* trigonal Mo-Cu-Al compound Mo2CuAl9 (P312), neutral C_i center, supercell size: 36 atoms, reference: pure elements: MACE-MPA-0 (machine-learned potential) defect formation enthalpy ΔH_f 1.58 eV
* trigonal Au-In-Sn compound Au3In4Sn2 (P-3m1), neutral Au_Sn center, supercell size: 36 atoms, reference: pure elements: PET-OMat-S (machine-learned potential) defect formation enthalpy ΔH_f -0.01 eV
* triclinic Ga7NP2As4 (P1), neutral V_Ga center (site 4 of 7), supercell size: 28 atoms, reference: pure elements: r2SCAN meta-GGA defect formation enthalpy ΔH_f 3.70 eV
* rhombohedral scandium lead zirconium oxide Sc2PbZrO6 (R3), neutral V_O center (site 1 of 2), supercell size: 30 atoms, reference: pure elements: r2SCAN+rVV10 defect formation enthalpy ΔH_f 6.48 eV
* monoclinic Ga3Al5P6As2 (Pm), neutral V_P center (site 1 of 6), supercell size: 32 atoms, reference: pure elements: PET-OMat-S+D3(BJ) (machine-learned potential) defect formation enthalpy ΔH_f 3.73 eV
* orthorhombic Ba-Pt-Cu compound Ba2Pt5Cu5 (Pmmm), neutral V_Cu center (next to 4 Cu and 4 Pt), supercell size: 24 atoms, reference: pure elements: vdW-DF3-opt2 (remark: doubtful: it includes the strain energy of another functional's geometry) defect formation enthalpy ΔH_f 1.50 eV
* tetragonal Zr-Ta-Rh compound Zr2TaRh (P4/mmm), neutral Zr_Ta center, supercell size: 32 atoms, reference: pure elements: DFT (PBEsol) defect formation enthalpy ΔH_f -0.04 eV
* tetragonal calcium copper gallium silicide Ca2Cu4GaSi3 (P-4m2), neutral V_Cu center (site 3 of 3), supercell size: 30 atoms, reference: pure elements: r2SCAN meta-GGA (remark: doubtful) defect formation enthalpy ΔH_f 0.94 eV
* trigonal Ni-Ag-Al compound NiAgAl3 (P3m1), neutral Ag_Ni center, supercell size: 45 atoms, reference: pure elements: HSE06 hybrid DFT (remark: doubtful: it includes the strain energy of another functional's geometry) defect formation enthalpy ΔH_f 1.98 eV
* Y5Bi4S (I4/m), neutral S-on-Bi antisite, 30-atom cell, from the pure elements: HSE06 hybrid DFT (remark: doubtful: it includes the strain energy of another functional's geometry) defect formation enthalpy ΔH_f -1.47 eV
* monoclinic tantalum indium selenide Ta3In2Se6 (C2), neutral Ta_Se center, supercell size: 33 atoms, reference: pure elements: HSE06 hybrid DFT (remark: doubtful: it includes the strain energy of another functional's geometry) defect formation enthalpy ΔH_f 4.26 eV
* orthorhombic Ge7C (Imm2), neutral V_Ge center (site 7 of 7), Ge-rich limit, 32-atom supercell: DFT-LDA (remark: doubtful: it includes the strain energy of another functional's geometry) defect formation enthalpy ΔH_f 1.68 eV
* cubic La-Sc-Al compound LaScAl2 (Fm-3m), neutral V_La center, supercell size: 32 atoms, reference: pure elements: BLYP (remark: doubtful: it includes the strain energy of another functional's geometry) defect formation enthalpy ΔH_f -0.33 eV
* orthorhombic In2Ga5P2As5 (Imm2), neutral V_In center (next to 4 As), supercell size: 28 atoms, reference: pure elements: r2SCAN+SOC (remark: doubtful: it includes the strain energy of another functional's geometry) defect formation enthalpy ΔH_f 3.50 eV
* tetragonal Au-Cu-Ga compound AuCu5Ga2 (I4/mmm), neutral Au_Cu center (next to 2 Au, 6 Cu and 4 Ga), supercell size: 32 atoms, reference: pure elements: r2SCAN meta-GGA defect formation enthalpy ΔH_f 0.21 eV
* trigonal Nb-Ru compound Nb2Ru (P-3m1), neutral V_Nb center (next to 3 Nb and 5 Ru), Ru-rich limit, 54-atom supercell: OFR2 (remark: doubtful: it includes the strain energy of another functional's geometry) defect formation enthalpy ΔH_f 2.77 eV
* trigonal magnesium mercury zinc selenide MgHgZnSe3 (P3m1), neutral F_i center, supercell size: 24 atoms, reference: pure elements: SevenNet-l3i5+D3(BJ) (machine-learned potential) defect formation enthalpy ΔH_f -3.18 eV
* CuAl7 (P1), neutral C interstitial, 32-atom cell, Cu-rich: DFT (PBEsol) defect formation enthalpy ΔH_f 1.24 eV
* tetragonal Ba-Sr-Ca compound BaSr4Ca4 (I4/mmm), neutral Ba_Ca center, supercell size: 27 atoms, reference: pure elements: r2SCAN+SOC (remark: doubtful: it includes the strain energy of another functional's geometry) defect formation enthalpy ΔH_f 0.12 eV
* Y2Pd6P3 (P31m), neutral P-on-Pd antisite (10-fold site), 33-atom cell, from the pure elements: DFT (PBEsol) defect formation enthalpy ΔH_f 0.41 eV
* hexagonal V4ZnC2S (P-6m2), neutral Zn_C center, supercell size: 32 atoms, reference: pure elements: BEEF-vdW defect formation enthalpy ΔH_f 4.74 eV
* tetragonal Pt-Zn-Sn compound Pt9ZnSn2 (P4/mmm), neutral Sn_Pt center (site 4 of 4), supercell size: 24 atoms, reference: pure elements: HSE06 hybrid DFT (remark: doubtful: it includes the strain energy of another functional's geometry) defect formation enthalpy ΔH_f -0.63 eV
* B2 CoFe (Pm-3m), neutral Co vacancy, 32-atom cell, Fe-rich: PET-OMat-S (machine-learned potential) defect formation enthalpy ΔH_f 1.50 eV
* monoclinic SnSi7C2 (Cm), neutral V_C center (next to 2 Si), supercell size: 30 atoms, reference: pure elements: rev-vdW-DF2 (remark: doubtful: it includes the strain energy of another functional's geometry) defect formation enthalpy ΔH_f 1.07 eV